Simulation summary

We ran r2SCAN+rVV10 on MgBeSn₂As₄ (103) (#121) and found that its surface energy is 1.0 J/m².

When PbTiO₄ (110) (#13) is calculated with DFT-r2SCAN, the surface energy is 1.0 J/m².